LDA predicts that NaAg2 (space group Fd-3m) has a formation energy of -0.07 eV per atom.

MACE-MPA-0 (machine-learned potential) predicts that LaFe₃Si₂ (space group P6/mmm) (+2.4% (0001) biaxial strain, out-of-plane dimension fixed) has an energy relative to the unstrained cell of 13.13 meV/atom and a mean in-plane stress, positive in tension of 5.417 GPa.

PET-OMAD-S (machine-learned potential) predicts that Na6CdI8 (space group Fm-3m) has a shear modulus (Hill average) of 9.29 GPa, a Young's modulus (Hill average) of 22.33 GPa, an elastic constant C11 of 29.86 GPa, an elastic constant C12 of 3.81 GPa, an elastic constant C44 of 7.38 GPa and a Poisson's ratio (Hill average) of 0.202.

GGA-PBEsol predicts that Cs₂PdF₆ (space group Fm3̄m) has a lowest optical phonon at the zone centre (negative if imaginary) of 58.39 cm⁻¹.

GGA-PBE gives a sheet of SnSSe a hole mass (harmonic mean over directions) of 0.384 m_e.

MACE-MPA-0 (machine-learned potential) gives ZrNbNO₃ (space group P2₁) a shear modulus (Hill average) of 82.18 GPa, a Young's modulus (Hill average) of 213.4 GPa, a Poisson's ratio (Hill average) of 0.298, a longitudinal speed of sound in a polycrystal of 7.041 km/s, a transverse speed of sound in a polycrystal of 3.776 km/s and an elastic Debye temperature of 551.1 K.

GGA-PBE predicts that BaSrTi₂O₆ (space group P4/mmm) ([110] axis strained uniaxially by +1%) has a mean transverse strain of -0.259 %.

SevenNet-0 (machine-learned potential) gives Sc2GaAlO6 (space group R3) a shear modulus (Hill average) of 83.58 GPa, a Young's modulus (Hill average) of 219.7 GPa, an elastic constant C11 of 326.3 GPa, an elastic constant C12 of 158.1 GPa, an elastic constant C13 of 127.5 GPa and an elastic constant C33 of 302.1 GPa.

r²SCAN+D3(BJ)-ATM gives WS₂ (space group P6₃/mmc) (under biaxial strain of +2.4% in the (0001) plane) a lowest optical phonon at the zone centre (negative if imaginary) of 23.02 cm⁻¹.

GGA-PBEsol gives a sheet of TaWS₃Se (uniaxial strain εyy = -2%, y in-plane and ⊥ shortest lattice vector) a computed band gap of 0.00 eV.

LDA predicts that CdCuO2 (space group P3m1) (+2.4% uniaxial strain along [0001], other dimensions held) has a magnetic moment of 0.00 μB per atom.

GGA-PBE gives HfZr₂VN₄ (space group Pmm2) (collinear AFM, moments changing sign from one (010) plane to the next) a computed band gap of 0.00 eV.

GGA-PBEsol predicts that FeIr3 (space group Pm-3m) has a volume of 13.1 Å³ per atom.

PET-MAD-S 1.6 (machine-learned potential) gives SnSi₃ (space group R3m) (remark: without LO-TO splitting) a highest zone-center phonon of 471 cm⁻¹.

RPBE predicts that KAsO2 (space group R-3m) has an electron effective mass of 0.36 electron masses.

GGA-PBE gives a sheet of WMoS₄ (strained -0.5% along both in-plane axes) an electron affinity of 4.07 eV.